Simulation summary

When FePO4 in C2 is calculated with PBEsol, the a-axis lattice constant is 7.325 Å, the b is 7.672 Å and the c is 5.180 Å. When indium-site gold (Au_In) in InGaZnO4 in R3m (1-in-4 replacement) is calculated with r2SCAN, the a-axis lattice constant is 3.313 Å, the c is 25.79 Å, the average distance from the dopant site to its 6 nearest neighbors is 2.222 Å and the relative change in volume per atom is 0.256 %. We ran r2SCAN on Nb5Rh in P2/m and found that its a-axis lattice constant is 4.602 Å, its b is 3.270 Å, its c is 7.224 Å, its volumetric mass density is 9.140 g/cm3, its average nearest-neighbor distance is 2.781 Å and its Rh–neighbour distance averaged over the 8 closest atoms is 2.802 Å. When Cd substituting for Ga in LaCo4Ga in P-6m2 (1 in 6) is calculated with PBEsol, the a-axis lattice constant is 5.130 Å, the c is 3.840 Å, the average distance from the dopant site to its 6 nearest neighbors is 2.546 Å and the relative change in volume per atom is 1.385 %.